Simulation summary

Compound; Symmetry; Case; Method; Remark; Result; expt.
N3Sc2Y; P-3m1; C atom occupying a N lattice site (CN) (site 3 of 3), 16.7% C; DFT-PBE; -; "a-axis lattice constant 3.299 angstrom; length of lattice vector c 16.31 angstrom; mean dopant–neighbour distance over the 6 closest atoms 2.364 angstrom; lattice volume change on a per-atom basis 1.901 %"; -
FeAs2; Pnnm; (010) surface, 15.0 Å film; DFT-PBE; doubtful; theoretical Eg 0.00 eV; bulk FeAs2 (marcasite/loellingite type, Pnnm): band gap 0.2 eV (300 to 550 K, thermal gap, from slope Eg/2kT, resistivity vs temperature)